Calculated properties

compound & symmetry & system & functional & result \\
\hline
orthorhombic Pd$_3$S (palladium sulfide) & Cmcm, no. 63 & +3% axial strain along [100] at fixed cross-section & DFT-r2SCAN & average nearest-neighbor distance ⟨d$_{NN}$⟩ 2.328 Å; shortest S nearest-neighbour distance 2.304 Å; longest S bond length in the first coordination shell 2.460 Å \\
monoclinic Cu2ZnGeS2Te2 & #5 & - & DFT-PBEsol & bulk modulus K 68 GPa \\
triclinic C$_{18}$H$_{22}$Al$_2$O$_4$Se$_2$ & P$\bar{1}$, no. 2 & - & DD-r2SCANH & calculated lowest direct band-gap energy E$_{dir}$ 6.769 eV \\
rhombohedral Ta$_2$W$_4$Mo intermetallic & R$\bar{3}$m, no. 166 & uniaxially strained by +1.2% along [0001] & DFT-PBEsol & volume per atom 16.2 A^3/atom \\